Calculated properties

At the r2SCAN+rVV10 level, a surface O atom (bonded to 2 Si; 2.3 Å below the surface's top heavy atom; one of 4 alike) of (101) facet of SiO<sub>2</sub> in the α-cristobalite phase capped with 4.9 OCH<sub>3</sub> per nm² shows an O-Si bond length (min) of 1.61 Å and a maximum O–Si bond length of 1.62 Å.